Q: What does PBE give for a 2D form of zirconium ditelluride in P-3m1, No. 164 (2 layers)?
A: The workfunction is 4.84 eV.

Q: What does PBE give for a (0 1 0)-oriented surface of TiZrSi4 in Amm2, No. 38 (7.2 Å film)?
A: The workfunction is 4.51 eV.

Task: estimate the LDA result for a (10-10)-oriented surface of Ti3CN2 in P-3m1, No. 164 (10.4 Å film).
Answer: workfunction 4.06 eV

Q: What does vdW-DF-cx give for a (1 0 0)-oriented surface of AgSi4 in Fmmm, No. 69 (7.4 Å film)?
A: The workfunction is 4.35 eV.